{"compound": "orthorhombic Ge3 In3 Li2(031) slab", "space_group": "Imm2", "method": "PBEsol", "surface energy σ [J/m2]": 0.7}
{"compound": "tetragonal Al1 Ge1 In1 Sb4 Zn1(121) slab", "space_group": "I-4", "method": "r2SCAN", "surface energy σ [J/m2]": 0.6}
{"compound": "AgGe2P3", "space_group": "Cmc21", "system": "(100) surface", "method": "r2SCAN+rVV10", "surface energy σ [J/m2]": 0.8}
{"compound": "monoclinic Ge1 Hg1 K2 Te6 Zn2(11-2) slab", "space_group": "C2/c", "method": "r2SCAN", "surface energy σ [J/m2]": 0.3}
{"compound": "hexagonal Be1 Ge2 Os3 Sc3(11-21) slab", "space_group": "P-62m", "method": "r2SCAN", "surface energy σ [J/m2]": 2.1}
{"compound": "Tl2LuSc5Te10", "space_group": "C2/m", "system": "(201) surface", "method": "r2SCAN", "remark": "may be polar", "surface energy σ [J/m2]": 0.3}
{"compound": "orthorhombic Au3 Cs2(013) slab", "space_group": "Immm", "method": "r2SCAN+rVV10", "surface energy σ [J/m2]": 0.5}
{"compound": "triclinic C10H17(010) slab", "space_group": "P-1", "method": "r2SCAN+rVV10", "surface energy σ [J/m2]": 0.1}
{"compound": "cubic As4 Cd1 Ga6 Se4(100) slab", "space_group": "F-43m", "method": "r2SCAN+rVV10", "surface energy σ [J/m2]": 0.7}
{"compound": "monoclinic Cd1 O11 V4(100) slab", "space_group": "C2/m", "method": "r2SCAN", "surface energy σ [J/m2]": 0.5}
{"compound": "cubic Fe16 Mn1 Si8 Ti7(110) slab", "space_group": "Fm-3m", "method": "r2SCAN", "surface energy σ [J/m2]": 2.6}
{"compound": "monoclinic As1 O13 Pb4 Sn2 Ta1(11-1) slab", "space_group": "C2", "method": "r2SCAN", "surface energy σ [J/m2]": 0.9}
{"compound": "rhombohedral N6 Nd1 Pr1 W2(11-20) slab", "space_group": "R3", "method": "r2SCAN", "surface energy σ [J/m2]": 1.5}
{"compound": "BaO3", "space_group": "Aea2", "system": "(010) surface", "method": "r2SCAN", "surface energy σ [J/m2]": 0.4}
{"compound": "rhombohedral Ba1 Bi2 Li2 Na2(0001) slab", "space_group": "R-3m", "method": "r2SCAN+rVV10", "surface energy σ [J/m2]": 0.3}
{"compound": "tetragonal Co2 Fe3 Ir3(104) slab", "space_group": "P4mm", "method": "r2SCAN", "surface energy σ [J/m2]": 2.4}
{"compound": "hexagonal Nd(OH)3(10-10) slab", "method": "r2SCAN+rVV10", "surface energy σ [J/m2]": 0.6}
{"compound": "Cu2GaAlSe4", "space_group": "I-4", "system": "(100) surface", "method": "r2SCAN", "surface energy σ [J/m2]": 0.8}
{"compound": "Ba3AgHgSb3", "space_group": "P-6", "system": "(10-11) surface", "method": "r2SCAN", "surface energy σ [J/m2]": 0.5}
{"compound": "monoclinic Ag1 Te4(20-1) slab", "space_group": "C2", "method": "r2SCAN+rVV10", "surface energy σ [J/m2]": 0.2}
{"compound": "tetragonal Fe8 Ni1 Pd3(001) slab", "space_group": "P4/mmm", "method": "r2SCAN", "surface energy σ [J/m2]": 2.0}
{"compound": "tetragonal Hg1 In2 P4 Sn1(101) slab", "space_group": "I-42m", "method": "r2SCAN", "surface energy σ [J/m2]": 0.7}
{"compound": "orthorhombic Hf2 Pb3 S7(100) slab", "space_group": "Cmc2_1", "method": "r2SCAN+rVV10", "surface energy σ [J/m2]": 0.3}
{"compound": "CdAl3Sb4", "space_group": "I-42m", "system": "(100) surface", "method": "r2SCAN", "surface energy σ [J/m2]": 0.5}
{"compound": "rhombohedral Ir2 Mg1 Sb2 Sc2(01-15) slab", "space_group": "R-3m", "method": "r2SCAN", "surface energy σ [J/m2]": 1.0}
{"compound": "α-CsSb(100) slab", "space_group": "P2_12_12_1", "method": "r2SCAN", "surface energy σ [J/m2]": 0.2}
{"compound": "Sr2Mg2Cu3Zn12", "space_group": "R-3m", "system": "(10-11) surface", "method": "r2SCAN", "surface energy σ [J/m2]": 0.9}
{"compound": "trigonal Ba1 Bi1 Cd1 Li5 Sb3 Y1(11-20) slab", "space_group": "P3m1", "method": "r2SCAN", "surface energy σ [J/m2]": 0.6}
{"compound": "Li2MgSiTe4", "space_group": "I-4", "system": "(103) surface", "method": "r2SCAN", "surface energy σ [J/m2]": 0.4}
{"compound": "rutile GeO2(210) slab", "space_group": "P4_2/mnm", "method": "r2SCAN", "surface energy σ [J/m2]": 1.4}
{"compound": "monoclinic ordered Hf0.5Ti0.5O2(010) slab", "space_group": "P2/c", "method": "r2SCAN", "surface energy σ [J/m2]": 2.0}
{"compound": "cubic As1 S3 Tl3(210) slab", "space_group": "P2_13", "method": "r2SCAN+rVV10", "surface energy σ [J/m2]": 0.4}